Zr2TaC2 [C2/c], same cell size and shape as Ti2TaC2 | HSE06 hybrid DFT | density of states N(E) averaged over approximately EF ± 0.2 eV 0.302 states/eV per atom
Ta3Te [Pm-3n] | r2SCAN meta-GGA | density of states N(E) averaged over approximately EF ± 0.2 eV 0.488 states/eV per atom
Zr3NbN4 [I4/mmm] | DFT (PBEsol) | density of states N(E) averaged over approximately EF ± 0.2 eV 0.374 states/eV per atom
Y3IrZn2 [P4/mmm] | r2SCAN+D3(BJ)-ATM | density of states N(E) averaged over approximately EF ± 0.2 eV 0.610 states/eV per atom
SnSi3 [R-3m], on the lattice of GeSi3 | r2SCAN meta-GGA | density of states N(E) averaged over approximately EF ± 0.2 eV 0.049 states/eV per atom
TaNbAsBi [Pc] | HISS | density of states N(E) averaged over approximately EF ± 0.2 eV 0.134 states/eV per atom
MoSi2-type Ti2Pd [I4/mmm] | DFT-LDA | density of states N(E) averaged over approximately EF ± 0.2 eV 0.608 states/eV per atom | mean Fermi velocity ⟨vF⟩ 4.284 10⁵ m/s
NbAuAg [Cmme] | r2SCAN+SOC | density of states N(E) averaged over approximately EF ± 0.2 eV 0.369 states/eV per atom
D019 yttrium trialuminide [P63/mmc] | vdW-DF-cx | density of states N(E) averaged over approximately EF ± 0.2 eV 0.373 states/eV per atom
TaRh2Ga [I4/mmm] | vdW-DF-C09 | density of states N(E) averaged over approximately EF ± 0.2 eV 0.396 states/eV per atom | mean Fermi velocity ⟨vF⟩ 3.392 10⁵ m/s
Zr5Ga [P4/mmm] | MS-PBEl | density of states N(E) averaged over approximately EF ± 0.2 eV 1.134 states/eV per atom
HfSeTe [P3m1], under 3 GPa | r2SCAN+D3(BJ) | density of states N(E) averaged over approximately EF ± 0.2 eV 0.195 states/eV per atom
TiPtPd [P4/nmm] | WC | density of states N(E) averaged over approximately EF ± 0.2 eV 0.613 states/eV per atom
Ti2AuZn [I4/mmm] | DFT-LDA | density of states N(E) averaged over approximately EF ± 0.2 eV 1.123 states/eV per atom | mean Fermi velocity ⟨vF⟩ 3.836 10⁵ m/s
W3Se4Te2 [P-3m1] | DFT (PBEsol) | density of states N(E) averaged over approximately EF ± 0.2 eV 0.311 states/eV per atom
MoIr2Cu [I4/mmm] | DFT-LDA | density of states N(E) averaged over approximately EF ± 0.2 eV 0.526 states/eV per atom | mean Fermi velocity ⟨vF⟩ 5.311 10⁵ m/s